DFT results

Q: What does PBEsol give for Ni₃Li (space group Pmm2)?
A: The ρ_calc is 7.286 g/cm^3, the ⟨dNN⟩ is 2.430 angstrom, the lattice parameter a is 2.431 angstrom, the unit-cell parameter b is 4.032 angstrom, the cell length c is 4.255 angstrom and the mean bond length between the Li site and its 12 nearest neighbours is 2.455 angstrom.

Q: What does r2SCAN give for CsMnVF₆ (space group P312)?
A: The ρ_calc is 3.485 g/cm^3, the ⟨dNN⟩ is 2.087 angstrom, the lattice parameter a is 5.516 angstrom, the cell length c is 6.379 angstrom and the mean bond length between the Cs site and its 6 nearest neighbours is 2.983 angstrom.

Q: What does PBEsol give for RhCo₃Ni₂Cu₆ (space group I4/mmm)?
A: The ρ_calc is 9.617 g/cm^3, the ⟨dNN⟩ is 2.485 angstrom, the lattice parameter a is 3.515 angstrom, the cell length c is 21.76 angstrom and the mean distance between the Cu site and its first-shell neighbors is 2.625 angstrom.

Q: What does PBEsol give for NbNi₇ (space group Fm-3m)?
A: The ρ_calc is 9.365 g/cm^3, the ⟨dNN⟩ is 2.509 angstrom, the lattice parameter a is 7.096 angstrom and the mean bond length between the Ni site and its 12 nearest neighbours is 2.509 angstrom.

Task: estimate the r2SCAN result for Zr₂NbMo₃ (space group R-3m).
Answer: ρ_calc 8.331 g/cm^3, ⟨dNN⟩ 2.851 angstrom, lattice parameter a 5.378 angstrom, cell length c 13.45 angstrom and mean bond length between the Zr site and its 16 nearest neighbours 3.210 angstrom

Task: estimate the PBEsol result for LiYCu₄ (space group F-43m).
Answer: ρ_calc 6.638 g/cm^3, ⟨dNN⟩ 2.617 angstrom, lattice parameter a 7.049 angstrom and mean bond length between the Li site and its 16 nearest neighbours 2.953 angstrom

Q: What does r2SCAN give for V2WO8 (space group P1) (P1 order with 75% unlike pairs)?
A: The ρ_calc is 4.910 g/cm^3, the ⟨dNN⟩ is 1.723 angstrom, the lattice parameter a is 5.370 angstrom, the unit-cell parameter b is 5.390 angstrom and the cell length c is 9.871 angstrom.

Q: What does r2SCAN give for AgZn₂GaO₄ (space group C2)?
A: The ρ_calc is 6.091 g/cm^3 and the ⟨dNN⟩ is 1.951 angstrom.

Task: estimate the HSE06+D3 result for In₆TeSe₂S₃ (space group P3m1).
Answer: ρ_calc 5.020 g/cm^3, ⟨dNN⟩ 2.613 angstrom, lattice parameter a 3.997 angstrom, cell length c 25.60 angstrom and mean bond length between the In site and its 4 nearest neighbours 2.657 angstrom

Task: estimate the r2SCAN result for Ti2W2C3 (space group R-3m).
Answer: ρ_calc 10.33 g/cm^3, ⟨dNN⟩ 2.119 angstrom, lattice parameter a 3.068 angstrom, cell length c 29.54 angstrom and mean bond length between the W site and its 6 nearest neighbours 2.189 angstrom

Task: estimate the PBEsol result for CaCo₂AsP (space group I4mm).
Answer: ρ_calc 5.979 g/cm^3, ⟨dNN⟩ 2.381 angstrom, lattice parameter a 3.863 angstrom, cell length c 9.822 angstrom and mean bond length between the Ca site and its 16 nearest neighbours 3.075 angstrom

Task: estimate the PBEsol result for CoNi₃Mn₂ (space group P3m1).
Answer: ρ_calc 9.225 g/cm^3, ⟨dNN⟩ 2.415 angstrom, lattice parameter a 2.441 angstrom, cell length c 12.03 angstrom and mean bond length between the Mn site and its 12 nearest neighbours 2.434 angstrom

Q: What does r2SCAN give for ZrTiSi₃ (space group Cmmm)?
A: The ρ_calc is 4.336 g/cm^3, the ⟨dNN⟩ is 2.472 angstrom, the lattice parameter a is 3.736 angstrom, the unit-cell parameter b is 24.80 angstrom, the cell length c is 3.693 angstrom and the mean bond length between the Ti site and its 5 nearest neighbours is 2.531 angstrom.

Q: What does r2SCAN give for Zr₃Sn (space group P6₃/mmc)?
A: The ρ_calc is 7.296 g/cm^3, the ⟨dNN⟩ is 3.138 angstrom, the lattice parameter a is 6.315 angstrom, the cell length c is 5.172 angstrom and the mean bond length between the Zr site and its 12 nearest neighbours is 3.162 angstrom.

Task: estimate the r2SCAN result for Ba₂ScBiZr₂O₉ (space group Cmmm).
Answer: ρ_calc 6.576 g/cm^3, ⟨dNN⟩ 2.213 angstrom, lattice parameter a 5.909 angstrom, unit-cell parameter b 17.57 angstrom, cell length c 4.161 angstrom and mean bond length between the Zr site and its 6 nearest neighbours 2.084 angstrom

Q: What does HSE06+D3 give for C₁₂H₁₄Cl₂N₂O₈ (space group P-1) (at 4.5 GPa)?
A: The ρ_calc is 2.005 g/cm^3, the ⟨dNN⟩ is 1.183 angstrom, the shortest H–neighbor distance in the first coordination shell is 1.075 angstrom, the maximum distance from H to its first-shell neighbors is 1.085 angstrom and the ΔV/V0 is -16.79 %.

Q: What does r2SCAN give for YCo₂In (space group P6₃/mmc)?
A: The ρ_calc is 7.420 g/cm^3, the ⟨dNN⟩ is 2.598 angstrom, the lattice parameter a is 4.520 angstrom, the cell length c is 8.134 angstrom and the mean bond length between the Co site and its 11 nearest neighbours is 2.855 angstrom.

Task: estimate the PBEsol result for Zr₂PdAuGa₂ (space group P3m1) (P3m1 atomic arrangement with 50% mixed pairs).
Answer: ρ_calc 10.04 g/cm^3 and ⟨dNN⟩ 2.690 angstrom

Q: What does r2SCAN give for Nb8CuNi3Ag12 (space group R-3m)?
A: The ρ_calc is 9.405 g/cm^3, the ⟨dNN⟩ is 2.722 angstrom, the lattice parameter a is 10.53 angstrom, the cell length c is 12.57 angstrom and the mean distance between the Ag site and its first-shell neighbors is 2.763 angstrom.

Task: estimate the r2SCAN result for YAu₅Al₂ (space group I4/mmm).
Answer: ρ_calc 13.01 g/cm^3, ⟨dNN⟩ 2.783 angstrom, lattice parameter a 4.469 angstrom, cell length c 14.42 angstrom and mean distance between the Au site and its first-shell neighbors 2.999 angstrom

Q: What does PBEsol give for NaBrF₂ (space group R-3m)?
A: The ρ_calc is 3.216 g/cm^3, the ⟨dNN⟩ is 2.088 angstrom, the lattice parameter a is 3.767 angstrom, the cell length c is 17.75 angstrom and the mean bond length between the Na site and its 6 nearest neighbours is 2.381 angstrom.

Task: estimate the r2SCAN result for NaSbS2 (space group P4/mmm).
Answer: ρ_calc 4.071 g/cm^3, ⟨dNN⟩ 2.696 angstrom, lattice parameter a 3.975 angstrom, cell length c 5.391 angstrom and shortest Na nearest-neighbor distance 2.696 angstrom
Experiment gives NaSbS2 (β, NaCl type, high-temperature modification, Fm-3m) a density of 3.54 g/cm³ (directly measured, not X-ray density).

Task: estimate the r2SCAN result for Sc₆N (space group P-31m).
Answer: ρ_calc 3.123 g/cm^3, ⟨dNN⟩ 2.230 angstrom, lattice parameter a 5.718 angstrom, cell length c 5.328 angstrom and mean bond length between the N site and its 6 nearest neighbours 2.230 angstrom

Q: What does r2SCAN give for Ca₂VO₄ (space group I4/mmm)?
A: The ρ_calc is 3.888 g/cm^3, the ⟨dNN⟩ is 2.010 angstrom, the lattice parameter a is 3.715 angstrom, the cell length c is 12.08 angstrom and the mean bond length between the V site and its 6 nearest neighbours is 1.901 angstrom.